freestanding HfO<sub>2</sub> membrane with (001) faces and 6 cation layers, derived from the polar oIII polymorph (Pca2_1), polar axis [001], 1×2 slab with 2 OH⁻ added to the positively poled face and 2 H⁺ to the negatively poled face, 2 Hf replaced by Lu and 1 O removed per 52 Å² cell, Lu in the outermost cation layer of the negatively poled face
functional: LDA on r2SCAN+rVV10 geometries
remark: the same calculation in r2SCAN+rVV10 missed its lab check; includes a rearrangement of a face with the dopants in the middle
ΔE<sub>seg</sub>(Lu) relative to the middle of the film, < 0 if favorable: -0.209 eV per Lu

slab model of the monoclinic ZrO<sub>2</sub> (-111) surface (P21/c, free-standing, 6 cation layers), adsorbate-free, 2 Lu substituted for Zr and 1 O removed per 44 Å² cell, Lu one cation layer below the outermost
functional: LDA on r2SCAN+rVV10 geometries
remark: the same calculation in r2SCAN+rVV10 missed its lab check; includes a move of the O vacancy to the surface
ΔE<sub>seg</sub>(Lu) relative to the middle of the film, < 0 if favorable: -0.626 eV per Lu